DFT results

SrAuBi (space group F4̄3m), (110) surface plane, t_film = 5.0 Å | LDA (remark: doubtful: it includes the strain energy of another functional's geometry) | E_surf 0.80 J/m²